Calculated properties

Crystal  Case  Method  Remark  Surface binding energy of the solute relative to a substitutional site in bulk W, negative for binding, at the most stable site on either fracture surface [eV]
bcc W Σ5 (210)[001] symmetrical tilt grain boundary with Mo impurity  one segregated atom for every 0.90 nm² of boundary  r2SCAN  not checked against measurements  -0.56